Calculated properties

Calculations on MgPt9Al2 in P4/mmm with DFT (r2SCAN) yield a DOS near EF (about ±0.4 eV) of 0.622 states/eV per atom.
With SevenNet-0+D3(BJ) (machine-learned potential), we obtain for the point defect F_O in AuO in I41/a, tetragonal (substituted fraction x = 1/16) a substitution energy of -0.69 eV.
Calculations on the point defect Al_Ge (site 2 of 3) in TiGe3O8 in Pmmm, orthorhombic (substituted fraction x = 1/9) with r²SCAN+rVV10 yield a substitution energy of -1.89 eV.
Calculations on Ag2BiO3 in Pnn2 with hybrid DFT (HSE06) yield a computed electronic gap between occupied and empty levels of 1.603 eV.
With DFT (PBEsol), we obtain for the point defect Mg_Ta in TaB2 in P-3m1, trigonal (substituted fraction x = 1/18) a substitution energy of 0.64 eV.
With v2-sregTM, we obtain for BaNi3 (11-20) in R-3m, rhombohedral (10.2 Å thick film) a DOS near EF (about ±0.2 eV) of 1.226 states/eV per atom.
With DFT (PBEsol), we obtain for a vanadium-on-niobium substitution (12-fold site) in Be2Nb3 in P4/mbm, tetragonal (substituted fraction x = 1/18) a substitution energy of 0.28 eV.
With WC, we obtain for BaSn2Ge in I-42m, tetragonal (remark: doubtful: it includes the strain energy of another functional's geometry) an energy relative to the composition-weighted average of BaGe3 and BaSn3 in their I4/mmm forms of 19.15 meV atom⁻¹.
With hybrid DFT (HSE06), we obtain for the (110) surface of TiTa2Nb2 in C2/m (4.3 Å film) (remark: doubtful: it includes the strain energy of another functional's geometry) a surface energy σ of 2.58 J m⁻².
With optPBE-vdW, we obtain for the neutral point defect V_Y in YCuSi in P4/nmm, tetragonal (supercell size: 24 atoms, reference: pure elements) (remark: doubtful: it includes the strain energy of another functional's geometry) an energy of formation of 3.63 eV.
Calculations on the point defect Ge_Si in WMn2Si in P4/mmm, tetragonal (substituted fraction x = 1/8) with MS-B86bl (remark: doubtful: the moment doesn't fit the electron count, so bands are partly filled on this k-mesh) yield a M_tot per cell of 0.612 μ_B and a max. atomic spin moment ms of 0.049 μ_B.
Calculations on Pb3SnSe4 (010) in C2/m, monoclinic (4.3 Å thick film) with hybrid DFT (HSE06) yield an E_vac − E_VBM of 5.05 eV.
Calculations on the point defect In_As in Cu3AsS4 in P-43m, cubic (substituted fraction x = 1/4) with OFR2 (remark: doubtful: it includes the strain energy of another functional's geometry) yield a substitution energy of -1.55 eV.
With DFT (PBEsol), we obtain for Y6P5As (010) in C2/m, monoclinic (11.9 Å thick film) a DOS near EF (about ±0.2 eV) of 0.194 states/eV per atom.
Calculations on Sr2Pd2Zn3 in C2/m with DFT (r2SCAN) yield a DOS near EF (about ±0.2 eV) of 0.405 states/eV per atom.
Calculations on MgCdZnS3 in Imm2, orthorhombic with DFT (r2SCAN) yield a cell volume per atom of 22.4 Å³ per atom.